{"formula": "rhombohedral Au₃Ba₂", "sg": "R3̄m, rhombohedral", "xc": "PET-OMAD-S (machine-learned potential)", "bulk modulus K [GPa]": 34}
{"formula": "antiperovskite Ba3SnO", "sg": "Pm-3m", "xc": "DFT (LDA)", "bulk modulus K [GPa]": 45}
{"formula": "tetragonal CsKTe", "sg": "P4/nmm, tetragonal", "xc": "DFT-PBEsol", "bulk modulus K [GPa]": 13}
{"formula": "TaCoNi2", "sg": "I-4m2", "xc": "SevenNet-l3i5 (machine-learned potential)", "bulk modulus K [GPa]": 208}
{"formula": "rhombohedral La₈S₃Sb₅", "sg": "R3̄m, rhombohedral", "xc": "DFT-PBEsol", "bulk modulus K [GPa]": 66}
{"formula": "Ca2Zn7In", "sg": "P-4m2", "xc": "PET-MAD-S 1.6 (machine-learned potential)", "bulk modulus K [GPa]": 56}
{"formula": "monoclinic AgAuS₈V₄", "sg": "Cm, monoclinic", "xc": "PET-MAD-S 1.6 (machine-learned potential)", "bulk modulus K [GPa]": 69}
{"formula": "orthorhombic Ag₂CaSn", "sg": "Pmmn, orthorhombic", "xc": "PET-OMat-S (machine-learned potential)", "remark": "doubtful: it relaxed to a cell whose proportions differ from the given one's by over 8%", "bulk modulus K [GPa]": 44}
{"formula": "Fe2CoNi", "sg": "Pmmm", "xc": "DFT-PBEsol", "bulk modulus K [GPa]": 188}
{"formula": "rhombohedral Au₄In₂Sb", "sg": "R3̄m, rhombohedral", "xc": "DFT-PBEsol", "bulk modulus K [GPa]": 79}
{"formula": "orthorhombic AsB₈P₆Sb", "sg": "Amm2, orthorhombic", "xc": "GFN1-xTB (tight binding)", "bulk modulus K [GPa]": 154}
{"formula": "orthorhombic CuLa₃", "sg": "Pnma, orthorhombic", "xc": "PET-OMat-S (machine-learned potential)", "bulk modulus K [GPa]": 29}
{"formula": "Cu3Au-type Ni₃Sn", "xc": "PET-OMat-S (machine-learned potential)", "bulk modulus K [GPa]": 163}
{"formula": "tetragonal AlNbO₄", "sg": "I4₁md, tetragonal", "xc": "DFT-PBEsol", "bulk modulus K [GPa]": 220}
{"formula": "LaYO2", "sg": "R-3m", "xc": "DFT-PBEsol", "bulk modulus K [GPa]": 102}
{"formula": "VIn3Ga", "sg": "R-3m", "xc": "MACE-MPA-0 (machine-learned potential)", "bulk modulus K [GPa]": 59}
{"formula": "monoclinic Hf₅In₄Nb₃", "sg": "Cm, monoclinic", "xc": "MACE-MPA-0 (machine-learned potential)", "remark": "doubtful: it relaxed to a cell whose proportions differ from the given one's by over 8%", "bulk modulus K [GPa]": 117}
{"formula": "tetragonal Ni₈Pt", "sg": "I4/mmm, tetragonal", "xc": "DFT-r2SCAN", "bulk modulus K [GPa]": 222}
{"formula": "monoclinic BaGa₂GeIn", "sg": "C2, monoclinic", "xc": "DFT-PBEsol", "bulk modulus K [GPa]": 50}
{"formula": "tetragonal Ag₂CaGaS₄", "sg": "I4̄2m, tetragonal", "xc": "MACE-MPA-0 (machine-learned potential)", "bulk modulus K [GPa]": 53}
{"formula": "orthorhombic AgBaO₂", "sg": "Cmmm, orthorhombic", "xc": "DFT-HSE06", "bulk modulus K [GPa]": 92}
{"formula": "monoclinic AgCNO", "sg": "P2₁/m, monoclinic", "xc": "SevenNet-l3i5+D3(BJ) (machine-learned potential)", "bulk modulus K [GPa]": 19}
{"formula": "La3Ag2NiGa2Sn", "sg": "Amm2", "xc": "SevenNet-l3i5 (machine-learned potential)", "bulk modulus K [GPa]": 53}
{"formula": "orthorhombic Ge₂Nb₂SiTi₃Zr", "sg": "Amm2, orthorhombic", "xc": "PET-MAD-S 1.6 (machine-learned potential)", "bulk modulus K [GPa]": 141}